{"formula": "ZnB4Sn", "sg": "Pmmm", "case": "at 8 GPa", "xc": "r2SCAN meta-GGA", "DOS near EF (about ±0.2 eV) [states/eV per atom]": 0.166}
{"formula": "ThCr2Si2-type As2BaRu2", "xc": "revPBE", "DOS near EF (about ±0.2 eV) [states/eV per atom]": 0.379}
{"formula": "BePbSTe", "sg": "No. 160", "case": "uniaxial strain ε = +1.2% along [11-20]", "xc": "rev-vdW-DF2", "remark": "doubtful", "DOS near EF (about ±0.2 eV) [states/eV per atom]": 0.263}
{"formula": "L10 AuCu", "sg": "P4/mmm", "xc": "MS2", "DOS near EF (about ±0.2 eV) [states/eV per atom]": 0.306}
{"formula": "titanium iridium platinum silicide (Ti2IrPtSi4)", "sg": "No. 6", "case": "(100) biaxial strain, ε = -1.5%", "xc": "DFT (PBE)", "DOS near EF (about ±0.2 eV) [states/eV per atom]": 0.398}
{"formula": "zirconium tantalum carbide (ZrTa4C5)", "sg": "No. 12", "case": "(001) biaxial strain, ε = +2.4%", "xc": "r2SCAN meta-GGA", "DOS near EF (about ±0.2 eV) [states/eV per atom]": 0.289, "average in-plane stress (tensile positive) [GPa]": 15.23}
{"formula": "Ir2CoNiAl4 intermetallic", "sg": "No. 123", "xc": "DFT (PBE)", "DOS near EF (about ±0.2 eV) [states/eV per atom]": 0.386, "spin polarisation in the vicinity of the Fermi level [%]": 25.18, "largest on-site spin moment [μ_B]": 0.560}
{"formula": "zirconium telluride (ZrTe2)", "sg": "No. 194", "xc": "PBE+D2", "remark": "doubtful", "DOS near EF (about ±0.2 eV) [states/eV per atom]": 0.312}